Calculated properties

Task: estimate the GGA-PBEsol result for a neutral In-on-Pd antisite in In1 Pd2 Rh1 Sc4 (R-3m) (32 atoms/cell).
Answer: density of states within about 0.4 eV of the Fermi level 0.672 states/eV per atom

Q: What does PBEsol+DMFT give for a neutral Si-on-vanadium antisite in Si1 Ta1 V1 (P-62m) (27 atoms/cell)?
A: The largest lasting moment of a d shell in the paramagnet is 0.468 μB and the largest instantaneous moment of a d shell is 1.897 μB.